one W atom on free-standing monolayer 1H-WS2 with one S vacancy in the upper face by HSE06+rVV10 on r²SCAN+rVV10 geometries (remark: not checked against measurements; from below, a trap on the path costs more to leave; assumes that the spin changes freely) → ΔE‡ for downward passage through the sheet, relative to the landing site on the upper face 4.08 eV, penetration barrier from below, relative to the landing site 2.49 eV
one Bi atom on freestanding single-layer h-BN with an isolated B monovacancy by r²SCAN+rVV10 (remark: not checked against measurements; the saddle is unconfirmed; assumes that the spin changes freely) → E_b for penetration through the sheet, from the landing site 6.94 eV
single rhodium atom on free-standing graphene with a C monovacancy under a 4% biaxial tensile strain by RPBE on r²SCAN+rVV10 geometries (remark: not checked against measurements; leaving the opening costs more) → E_b for penetration through the sheet, from the landing site 2.24 eV
one Co atom on suspended single-layer 1H-WSe₂ with a vacancy cluster of one W plus three nearest-neighbour Se atoms, cut from the top face by rev-vdW-DF2 on r²SCAN+rVV10 geometries (remark: not checked against measurements; assumes that the spin changes freely; leaving the opening costs more; this method shows no barrier at that structure) → penetration barrier from below, relative to the landing site -0.03 eV
one Zn atom on a substrate-free 1H-WS₂ single layer with an isolated S vacancy in the upper atomic plane of S by r²SCAN+rVV10 (remark: not checked against measurements) → ΔE‡ for downward passage through the sheet, relative to the landing site on the upper face 5.60 eV, penetration barrier from below, relative to the landing site 5.16 eV
single Zn atom on freestanding pristine monolayer 1T-HfSe₂ by HSE06+rVV10 on r²SCAN+rVV10 geometries (remark: not checked against measurements; may not be converged) → E_b for penetration through the sheet, from the landing site 2.82 eV
single Ni atom on freestanding pristine monolayer 1T-HfS₂ by RPBE on r²SCAN+rVV10 geometries (remark: not checked against measurements) → E_b for penetration through the sheet, from the landing site 2.50 eV
one chromium atom on free-standing graphene with a six-atom hole (one ring) whose 6 rim atoms each carry one hydrogen atom by HSE06+rVV10 on r²SCAN+rVV10 geometries (remark: not checked against measurements; assumes that the spin changes freely) → E_b for penetration through the sheet, from the landing site 1.76 eV